Formula & System & Functional & Remark & O 1s binding energy shift in the initial-state approximation, relative to the O mean in the pristine film [eV] & Initial-state O 1s core-level binding energy shift relative to the same atom in the defect-free structure [eV] \\
\hline
amorphous oxide of Ga and Zn in the atomic ratio 1:5 & O atom (bonded to 1 Ga and 3 Zn; 3.23 Å from the defect) at an O vacancy holding two H (charge 0; as two H on metals; the missing O was bonded to 1 Ga and 3 Zn; nearest metals Ga at 1.6 Å, Zn at 2.1 Å, Zn at 2.2 Å, Zn at 3.0 Å and Zn at 3.5 Å) & DFT-r2SCAN & not checked against measurements; a learned potential made the glass; includes a lasting rearrangement of the glass; with the core hole its sign may differ & 0.46 & -0.03 \\
amorphous oxide with a metal composition of In:Ga:Zn = 2:1:3 & O atom (bonded to 1 In, 1 Ga and 1 Zn; 3.07 Å from the defect) at an O vacancy (charge +2; the missing O was bonded to 2 Ga and 2 Zn; nearest metals Ga at 2.1 Å, Zn at 2.2 Å, Zn at 2.4 Å, Ga at 2.4 Å and Zn at 3.2 Å) & DFT-r2SCAN & not checked against measurements; a learned potential made the glass; without the cell's charged background, about 0.2 eV higher per unit of positive charge; with the core hole its sign may differ & 0.35 & 0.37 \\